r²SCAN run on TiBa3O5 (I4/mcm, no. 140) finished: shortest Ti–O distance = 1.81 Å, shortest Ba–O distance = 2.65 Å